Computed values

the monoclinic AcHO₂ (0 1 0) surface [P2₁/m, monoclinic] (slab thickness = 12.2 Å) was studied in DFT (PBEsol), where its E_vac − E_VBM equals 3.9 eV. The (10-10) surface of In2S [P31m] (5.7 Å film) was studied in HSE06 hybrid DFT, where its E_vac − E_VBM equals 4.1 eV. the orthorhombic Mg₂GeO₄ (0 1 0) surface [Pbam, orthorhombic] (slab thickness = 18.0 Å) was studied in HISS, where its E_vac − E_VBM equals 8.3 eV. the monoclinic In₅P₃As₂ (1 0 0) surface [C2, monoclinic] (slab thickness = 14.1 Å) was studied in optB88-vdW, where its E_vac − E_VBM equals 4.5 eV. An atomically thin sheet of RhClI₂ was studied in DFT (PBEsol), where its E_vac − E_VBM equals 5.7 eV. The (010) surface of SrSn2Te3 [C2/m] (13.7 Å film) was studied in HSE06 hybrid DFT, where its E_vac − E_VBM equals 5.1 eV. the beta-CsBiS₂ (0 0 1) surface (slab thickness = 7.2 Å) was studied in DFT (PBEsol), where its E_vac − E_VBM equals 4.3 eV. Within DFT (PBEsol), the orthorhombic Al₂PAs (1 0 0) surface [Pmn2₁, orthorhombic] (slab thickness = 5.9 Å) is found to have an E_vac − E_VBM of 5.6 eV. Within r²SCAN+SOC, the (11-20) surface of KTlCl2 [R3m] (6.5 Å film) is found to have an E_vac − E_VBM of 5.9 eV. Within TASK, the tetragonal KBH₄ (0 0 1) surface (slab thickness = 13.0 Å) is found to have an E_vac − E_VBM of 7.1 eV. Within r2SCAN meta-GGA, the monoclinic SrAgBiSe₃ (0 1 0) surface [P2₁/m, monoclinic] (slab thickness = 6.3 Å) is found to have an E_vac − E_VBM of 4.9 eV. A sheet of FeMoO4Cl [P4/nmm] (1 layer) was studied in PBEsol+SOC (remark: not the ground state), where its E_vac − E_VBM equals 7.5 eV. An atomically thin sheet of orthorhombic BiSbSe₃ [Pmn2₁, orthorhombic] (2L) was studied in rVV10, where its E_vac − E_VBM equals 5.4 eV. the monoclinic CdZn₂Se₃ (0 1 0) surface [Cc, monoclinic] (slab thickness = 18.4 Å) was studied in r2SCAN meta-GGA, where its E_vac − E_VBM equals 5.9 eV. Within HSE06 hybrid DFT, the monoclinic Mg₃SeTe₂ (0 1 0) surface [Cc, monoclinic] (slab thickness = 20.0 Å) is found to have an E_vac − E_VBM of 6.3 eV. The (11-20) surface of K4BeP2 [R-3m] (11.0 Å film) was studied in HSE06 hybrid DFT, where its E_vac − E_VBM equals 2.9 eV.